First-principles data

HISS gives an As dangling bond (backed by one As, one Ga and one In) with added NH2 near the interface of Al2O3 on As-terminated In0.5Ga0.5As(001) (1.3 Å into the In0.5Ga0.5As from interface 2, the lower As-terminated (001) face of In0.5Ga0.5As against Al2O3) (remark: one site in one model; the defect moves or rebonds away from this site; the site was built around H, so may be tight; a lower structure may be missing; the passivant also bonds to other atoms; its depth differs with its charge; not checked against measurements) a NH2 binding energy (positive = bound), free-radical reference, Fermi level at the top of the In0.5Ga0.5As valence band of 2.85 eV.
HISS gives a Si dangling bond (backed by three O) with added NH2 near the interface of SiO2 on Si0.75Ge0.25(110) strained to Si (4.3 Å into the amorphous SiO2 from interface 2) (remark: one site in one model; the site was built around H, so may be tight; a lower structure may be missing; not checked against measurements) an energy released on binding a free NH2 radical (positive if bound), charge 0 throughout of 5.09 eV, a NH2 binding energy (positive = bound), free-radical reference, Fermi level at the top of the Si0.75Ge0.25 valence band of 4.30 eV, a ΔEb (positive if bound) vs. free •NH2, EF = (E_VBM + E_CBM)/2 of Si0.75Ge0.25 of 4.88 eV and a binding energy (positive if bound) relative to a free NH2 radical, Fermi level at the CBM of Si0.75Ge0.25 of 5.09 eV.
r²SCAN predicts that N3≡Ga• + NH2 near the polar-face SiO2/GaN interface (0.7 Å into the GaN from interface 1, the Ga face, (0001), of GaN against SiO2) (remark: one site in one model; the site was built around H, so may be tight; a lower structure may be missing; its depth differs with its charge; not checked against measurements) has an energy released on binding a free NH2 radical (positive if bound), charge +1 throughout of 1.69 eV.
r²SCAN predicts that a Ga dangling bond (backed by three N) with added NH2 near the interface of Al2SiO5 on GaN(0001) (0.8 Å into the GaN from interface 1, the Ga face, (0001), of GaN against Al2SiO5) (remark: one site in one model; the site was built around H, so may be tight; a lower structure may be missing; the passivant also bonds to other atoms; its depth differs with its charge; not checked against measurements) has an energy released on binding a free NH2 radical (positive if bound), charge 0 throughout of 2.81 eV, a ΔEb (positive if bound) vs. free •NH2, EF = (E_VBM + E_CBM)/2 of GaN of 1.75 eV and a binding energy (positive if bound) relative to a free NH2 radical, Fermi level at the CBM of GaN of 2.81 eV.